Computed values

Mg14CuMnO16 (#123) | GGA-PBEsol (remark: doubtful) | DOS near E_F (about ±0.4 eV): 0.105 states/eV per atom | spin polarization ratio near the Fermi energy: 58.98 %
Ti5Ge3 (#193) | LDA | DOS near E_F (about ±0.4 eV): 0.741 states/eV per atom
Co6GeSi5 (#25), -2.25% uniaxial strain along [001] | GGA-PBEsol | DOS near E_F (about ±0.4 eV): 0.695 states/eV per atom | spin polarization ratio near the Fermi energy: -6.38 % | highest spin magnetic moment among all atomic sites: 0.430 Bohr magnetons | energy difference ΔE with respect to the unstrained lattice: 6.148 meV/atom | uniaxial normal stress (compression negative): -8.072 GPa
MnTe (#63), -1.2% uniaxial strain along [010] | GGA-PBE | DOS near E_F (about ±0.4 eV): 0.545 states/eV per atom | highest spin magnetic moment among all atomic sites: 4.166 Bohr magnetons; vs experiment: unstrained MnTe (NiAs type, P63/mmc): ordered moment 5 μB (for Mn)
Nb3AlC2 (#194) | optB88-vdW | DOS near E_F (about ±0.4 eV): 0.297 states/eV per atom
Ni4S5F3 (#44) | GGA-PBEsol | DOS near E_F (about ±0.4 eV): 0.449 states/eV per atom | spin polarization ratio near the Fermi energy: -42.25 % | highest spin magnetic moment among all atomic sites: 1.182 Bohr magnetons
Nb2S2TeSe (#160), +1.5% biaxial strain in the (0001) plane | PBE+D3(BJ) | DOS near E_F (about ±0.4 eV): 0.738 states/eV per atom | average in-plane stress (tensile positive): 3.047 GPa
B3V3N8 (#174), -1.5% uniaxial strain along [1-100] | GGA-PBEsol | DOS near E_F (about ±0.4 eV): 0.169 states/eV per atom | energy difference ΔE with respect to the unstrained lattice: 1.303 meV/atom | uniaxial normal stress (compression negative): -3.063 GPa
Sn2Si6C7Ge (#156), +2.4% biaxial strain in the (0001) plane | r2SCAN+rVV10 | DOS near E_F (about ±0.4 eV): 0.082 states/eV per atom
Zr3Al3C5 (#194), on the lattice of Ti3Al3C5 | r²SCAN | DOS near E_F (about ±0.4 eV): 0.077 states/eV per atom
Nb3TiO8 (Cmmm) | optB88-vdW | DOS near E_F (about ±0.4 eV): 0.438 states/eV per atom
TaNbP2 (#25), Pmm2 order with 25% unlike pairs | GGA-PBE | DOS near E_F (about ±0.4 eV): 0.225 states/eV per atom
MoV3O8 (#12), +1.5% biaxial strain in the (001) plane | r²SCAN | DOS near E_F (about ±0.4 eV): 0.429 states/eV per atom | spin polarization ratio near the Fermi energy: 95.56 % | highest spin magnetic moment among all atomic sites: 1.229 Bohr magnetons | energy difference ΔE with respect to the unstrained lattice: 4.245 meV/atom | average in-plane stress (tensile positive): 4.505 GPa
TiPtNi2Si8 (#65) | BLYP | DOS near E_F (about ±0.4 eV): 0.414 states/eV per atom
ZrNbTi2O8 (#21) | LDA (remark: doubtful: the average over energy may be far from the value at the Fermi level itself, and can even change the other way) | DOS near E_F (about ±0.4 eV): 0.366 states/eV per atom
Hf5S6Se2Te2 (#8), +2% uniaxial strain along [100] | optB88-vdW (remark: doubtful) | DOS near E_F (about ±0.4 eV): 0.118 states/eV per atom
NbVN2 (#51) | vdW-DF-cx | DOS near E_F (about ±0.4 eV): 0.338 states/eV per atom
NbMo3S8 (#25), +4.5% uniaxial strain along [001], other dimensions held | r2SCAN+D3(BJ) | DOS near E_F (about ±0.4 eV): 0.215 states/eV per atom | energy difference ΔE with respect to the unstrained lattice: 22.95 meV/atom | uniaxial normal stress (compression negative): 8.874 GPa
W2MoVS8 (#25) | GFN1-xTB (tight binding) | DOS near E_F (about ±0.4 eV): 0.432 states/eV per atom
TiZr2Ta5Si4 (#35), -1% uniaxial strain along [010] | GGA-PBEsol | DOS near E_F (about ±0.4 eV): 0.587 states/eV per atom | energy difference ΔE with respect to the unstrained lattice: 1.456 meV/atom | uniaxial normal stress (compression negative): -3.005 GPa
Ti3Pd4NiSi8 (Pm), -1% uniaxial strain along [100] | GGA-PBE | DOS near E_F (about ±0.4 eV): 0.434 states/eV per atom | energy difference ΔE with respect to the unstrained lattice: 0.688 meV/atom | uniaxial normal stress (compression negative): -1.440 GPa
V2WP3 (#190) | rev-vdW-DF2 | DOS near E_F (about ±0.4 eV): 0.460 states/eV per atom
Bi4SeS (P-3m1) | PBE+D3(BJ) | DOS near E_F (about ±0.4 eV): 0.395 states/eV per atom
Ta6NbC7 (#166), +2% biaxial strain in the (0001) plane, other dimensions held | GGA-PBEsol | DOS near E_F (about ±0.4 eV): 0.328 states/eV per atom | energy difference ΔE with respect to the unstrained lattice: 20.92 meV/atom | average in-plane stress (tensile positive): 14.72 GPa